Calculated properties

At the CHGNet 0.3.0 (machine-learned potential) level, MoW2Al3O12 (C2/m) shows a shear modulus (Hill average) of 66.75 GPa, a Young's modulus (Hill average) of 176.5 GPa, a highest zone-centre vibration of the computed cell of 778.0 cm⁻¹, a Poisson's ratio (Hill average) of 0.322, a longitudinal speed of sound in a polycrystal of 6.312 km/s and a transverse speed of sound in a polycrystal of 3.233 km/s.
According to PET-OMAD-S (machine-learned potential), orthorhombic TiWB2 (Pmc21) has a shear modulus (Hill average) of 194.7 GPa, a Young's modulus (Hill average) of 468.4 GPa, a Poisson's ratio (Hill average) of 0.203, a longitudinal speed of sound in a polycrystal of 7.100 km/s, a transverse speed of sound in a polycrystal of 4.335 km/s and an elastic Debye temperature of 658.3 K.
At the PET-OMat-S (machine-learned potential) level, trigonal Ba2In6Sn (P-3m1) shows a shear modulus (Hill average) of 13.08 GPa, a Young's modulus (Hill average) of 34.55 GPa, an elastic constant C11 of 51.40 GPa, an elastic constant C12 of 31.54 GPa, an elastic constant C13 of 17.90 GPa and an elastic constant C33 of 52.48 GPa.
At the MACE-MPA-0 (machine-learned potential) level, tetragonal In3Ga2Sb5 (I-4m2) shows a shear modulus (Hill average) of 20.37 GPa, a Young's modulus (Hill average) of 53.00 GPa, an elastic constant C11 of 77.47 GPa, an elastic constant C12 of 18.09 GPa, an elastic constant C13 of 36.61 GPa and an elastic constant C33 of 61.83 GPa.
At the DFT-PBEsol level, monoclinic ScBiO4 (P2/c) shows a shear modulus (Hill average) of 63.47 GPa, a Young's modulus (Hill average) of 165.6 GPa, a Poisson's ratio (Hill average) of 0.305, a longitudinal speed of sound in a polycrystal of 5.684 km/s and a transverse speed of sound in a polycrystal of 3.012 km/s.
According to PET-MAD-S 1.6 (machine-learned potential), CsRb3Hg4 (P1) has a shear modulus (Hill average) of 4.95 GPa, a Young's modulus (Hill average) of 12.54 GPa, a highest zone-centre vibration of the computed cell of 75.94 cm⁻¹, a Poisson's ratio (Hill average) of 0.265, a longitudinal speed of sound in a polycrystal of 1.638 km/s and a transverse speed of sound in a polycrystal of 0.926 km/s.
According to SevenNet-l3i5 (machine-learned potential), SrAgO2 (C2/m) has a shear modulus (Hill average) of 30.27 GPa, a Young's modulus (Hill average) of 80.12 GPa, a Poisson's ratio (Hill average) of 0.324, a longitudinal speed of sound in a polycrystal of 4.435 km/s, a transverse speed of sound in a polycrystal of 2.265 km/s and an elastic Debye temperature of 299.8 K.
According to HSE06+D3, FeTaNbS6 (P1) has a shear modulus (Hill average) of 24.21 GPa, a Young's modulus (Hill average) of 61.51 GPa, an energy of mixing from FeTa2S6 and FeNb2S6 in the Cm structure of -0.214 meV/atom and a Poisson's ratio (Hill average) of 0.271.